DFT results

| Formula | Space group | Case | Method | Result |
|---|---|---|---|---|
| sphalerite ZnTe | - | pair made of hydrogen in an interstitial position and a phosphorus-for-tellurium substitution (H_{i}–P_{Te}) | DFT-HSE06 | metastable transition level above valence band (-1/-2) 1.25 eV; metastable transition level below conduction band (-1/-2) 0.99 eV |
| GeO | Pca2_1 | magnesium-for-germanium substitution (MgGe) | r²SCAN+rVV10 with HSE06 band edges | emission width at 300 K (hole capture at charge -1) 0.42 eV |